Computed values

Q: What does r2SCAN meta-GGA give for Ir replacing Al (Ir_{Al}) in zincblende aluminum phosphide (remark: this charge state isn't settled)?
A: The Bader charge of the Ir atom in charge state 0 is -0.18 e and the Bader charge of the Ir atom in charge state -1 is -0.17 e.